Simulation summary

When Sc3IrC4 (C2/m) is calculated with r2SCAN, from the Fermi surface, the ⟨ω_p⟩ is 2.09 eV.